Computed values

We ran PBEsol on HSE06 geometries on an N vacancy (charge -1; 4.6 Å into the amorphous Si3N4 from the interface; nearest its centre are Si at 1.3 Å, Si at 1.6 Å and Si at 1.6 Å) in a stack of SiO2 on Si3N4 (remark: atoms' shifts narrowly missed their lab check; one small model of the interface) and found that its defect-induced chemical shift of the nitrogen 1s binding energy (initial state, one atom, higher-valued of 2 environments at 2.6 Å from the defect centre) is -0.35 eV, its defect-induced initial-state ΔEB(N 1s) for one atom at a distance of 2.7 Å from the defect center is -1.18 eV, its initial-state N 1s core-electron binding energy shift (ΔCEBE) induced by the defect on one atom lying 2.9 Å from its centre, the lower in value of 2 classes at that radius is -0.76 eV, its mean initial-state N 1s core-level shift (CLS) in binding energy due to the defect for 2 atoms at 2.9 Å from its centre (higher in value of 2 inequivalent sets there) is -0.30 eV, its defect-induced initial-state ΔEB(N 1s) for one atom at a distance of 3.0 Å from the defect center is -0.51 eV and its defect-induced initial-state ΔEB(Si 2p) for one atom at a distance of 3.1 Å from the defect center is -0.55 eV.